Computed values

- diamond cubic Si, Ge_Si-Pt_Si associate, total magnetic moment 0 μB for q = 0 and 1 μB for q = -1: HISS (remark: the spin is unsure; the pair isn't bound at some charges; the carrier changes its orbital on the way; such barriers missed their lab check, and real ones can be far lower) Marcus-theory energy barrier to electron capture, initial charge 0 0.06 eV